Crystal  System  Method  Result
InP  pair made of O at the P position and antisite P on the In sublattice, charge +3, C3v symmetry, local vibrational mode: the 5th highest of 5 found about its light atoms, 2-fold degenerate, in a phonon gap  r2SCAN  highest proportion of the mode's vibrational kinetic energy localised on any one of the 3 P neighbours 2.28 Å from the P of the defect 0.21; fraction of the mode's kinetic energy on one P atom 2.28 Å from the defect P (2nd largest among 3 such atoms) 0.21; weight in the mode's kinetic energy distribution (KED) of a single P at 2.28 Å from the defect P, 3rd highest of 3 such atoms 0.20; KE(defect O)/KE(mode) 0.19; KE(defect P)/KE(mode) 0.07
GaN  pair made of B at the Ga position and the N self-interstitial, charge +1, Cs symmetry, local vibrational mode: the highest of 8, mainly a stretch of N-N  r2SCAN  KE(defect N)/KE(mode) 0.51; fractional contribution to the kinetic energy of the mode from one nitrogen atom located 1.27 Å from the defect nitrogen 0.48; angle between the c axis and the displacement of the defect N atom 67 degrees